Formula	Symmetry	Method	Remark	ΔH_f [eV atom⁻¹]
Li3Lu3ZnAg2 intermetallic	P-6	SevenNet-l3i5 (machine-learned potential)	-	-0.24
K4H2SeSI2	Pm	DFT (LDA)	-	-1.19
ordered Cs1.5Na0.5Mo0.5W0.5O4	P3m1	DFT (LDA)	doubtful: it includes the strain energy of another functional's geometry	-2.40
MgVI4	R-3m	r²SCAN+D3(BJ)	-	-1.27
lithium yttrium rhodium oxide (Li2YRhO4)	P2/m	SevenNet-l3i5 (machine-learned potential)	-	-1.99
LuInB2O6	R-3	DFT-PBEsol	-	-2.64
NaGeAs	R3m	SevenNet-l3i5+D3(BJ) (machine-learned potential)	-	-0.28
lead cadmium tin selenide (Pb4CdSnSe6)	P-3m1	DFT-PBEsol	-	-0.51
AuSnBi intermetallic	F-43m	PBEsol+SOC	-	-0.05
Rh2CdZn3	Cmmm	DFT-r2SCAN	-	-0.31
RbBiSTe	R3m	RPA@r²SCAN	-	-0.82
LiAgCl2	I-42d	r²SCAN+D3(BJ)	-	-1.35
RbSnAs	R3m	MACE-MPA-0 (machine-learned potential)	-	-0.38
thallium platinum fluoride (Tl2PtF6)	Fm-3m	DFT-r2SCAN	-	-1.84
Ti4MoAl3 intermetallic	I4/mmm	PET-OMat-S (machine-learned potential)	-	-0.35
Hg2GePbBi4	I-4	r²SCAN+SOC	-	0.13